Task: estimate the result of a mean-field microkinetic model on optB88-vdW//rev-vdW-DF2 (worse than guessing on published processes) for thermal ALD of Ti5Si3 on Si/Ti-terminated Ti5Si3(0001) from TiI4, then SiCl4, then H2 (doses: 10 Pa for 2 s then 100 Pa for 10 s then 100 Pa for 10 s, with 5 s purges) (remark: this model missed its lab check; some by-products' volatility is assumed; etching; that may be false, as this functional puts deposition too far uphill; the amount may depend on the film's assumed reach).
Answer: net number of Si atoms deposited per unit area per cycle at 400 °C -5.6 atoms/nm² and net number of Ti atoms deposited per unit area per cycle at 400 °C -9.4 atoms/nm²

Q: What does a mean-field microkinetic model on rev-vdW-DF2 (worse than guessing on published processes) give for thermal ALD of TiSi2 on Si-terminated C49-TiSi2(021) (axes a < c < b) from Ti(N(CH3)2)2Cl2, then SiCl4, then H2 (doses: 10 Pa for 2 s then 100 Pa for 10 s then 100 Pa for 10 s, with 5 s purges) (remark: this model missed its lab check; growth from the precursor alone may be false; the model has no sink for the precursor's carbon, so any that stays limits growth; no growth of TiSi2, with solid TiN favoured; that may be false, as this functional puts deposition too far uphill)?
A: The net number of Si atoms deposited per unit area per cycle at 100 °C is 0.00 atoms/nm² and the net number of Ti atoms deposited per unit area per cycle at 100 °C is 0.00 atoms/nm².